Calculated properties

## Co5PdNi2 (R3m), 5 GPa
DFT-PBEsol results
net magnetic moment μ: 1.22 μB/atom

## TiNbCu4Al2 (P4/mmm)
DFT-PBEsol results
remark: doubtful
net magnetic moment μ: 0.07 μB/atom

## MnFePtNi (P4mm)
DFT (LDA) results
remark: not the ground state
net magnetic moment μ: 1.91 μB/atom

## Sc4ZrFe5 (P4/mmm), at 4 GPa
DFT-r2SCAN results
remark: doubtful: the run may have ended in a false, metastable or unconverged electronic or spin state
net magnetic moment μ: 0.41 μB/atom

## Au2AlFeO4 (R-3m)
DFT-r2SCAN results
net magnetic moment μ: 0.62 μB/atom

## Na2MgCuF6 (R3)
DFT-r2SCAN results
net magnetic moment μ: 0.10 μB/atom

## Ba4TiRuO8 (Cmmm), -1.5% uniaxial strain parallel to [010]
DFT (LDA) results
net magnetic moment μ: 0.14 μB/atom

## MnFeSn (Pnma)
vdW-DF-cx results
net magnetic moment μ: 1.65 μB/atom

## MgV2O4 (I41/amd), at 10 GPa
DFT-HSE06 results
net magnetic moment μ: 0.00 μB/atom

## manganese aluminum (MnAl) (P4/mmm), -2.25% uniaxial strain parallel to [001]
DFT-PBEsol results
net magnetic moment μ: 1.13 μB/atom

## NaFeSb2O6 (R3)
v2-sregTM results
remark: not the ground state
net magnetic moment μ: 0.50 μB/atom

## MnAu5Ag2 (I4/mmm)
DFT-PBEsol results
net magnetic moment μ: 0.54 μB/atom

## Hf4Fe3Rh (P4/mmm)
DFT-r2SCAN results
net magnetic moment μ: 0.14 μB/atom

## VMn2Ge (P4/mmm), (100) biaxial strain, ε∥ = +2.4%, ε⊥ = 0
AM05 results
net magnetic moment μ: 0.24 μB/atom

## UFe4B (P6/mmm)
TM results
remark: doubtful
net magnetic moment μ: 0.54 μB/atom

## Mn5In (Cmmm)
DFT-r2SCAN results
remark: doubtful: it relaxed to a cell whose proportions differ from the given one's by over 8%
net magnetic moment μ: 3.12 μB/atom